Calculated properties

AlIrO4 (space group I41md) by DFT-r2SCAN -> minimum Al–O interatomic distance 1.86 Å, minimum Ir–O interatomic distance 1.91 Å
ZnCr2SnO6 (space group R3) by r2SCAN+U -> minimum Cr–O interatomic distance 1.98 Å, minimum Zn–O interatomic distance 2.01 Å, minimum Sn–O interatomic distance 2.02 Å
FeTc3O12 (space group R3c) by DFT-r2SCAN -> minimum Tc–O interatomic distance 1.67 Å, minimum Fe–O interatomic distance 1.97 Å
orthorhombic In₁₀RhS₁₀ (space group Pbam, no. 55) by r2SCAN+rVV10 -> minimum In–S interatomic distance 2.41 Å, minimum In–Rh interatomic distance 2.55 Å